{"compound": "NbWMo2", "space_group": "Immm", "system": "(100) surface, 11.1 Å film", "method": "r2SCAN", "work function φ [eV]": 4.03}
{"compound": "PdHg", "space_group": "P2_13, cubic", "system": "(001) face, 13.0 Å thick layer", "method": "BLYP", "work function φ [eV]": 3.62}